First-principles data

compound & theory & breaking C-H bond distance at the TS [Å] & TS imaginary mode frequency with a frozen slab (absolute value) [cm-1] & q$_{ads}$(TS), net Bader charge [e] & ZPVE correction to the forward barrier height [eV] \\
\hline
the reaction CH2CH2CO* → CHCH2CO* + H* on Ir(100) & rev-vdW-DF2 & 1.52 & 716 & -0.26 & -0.16 \\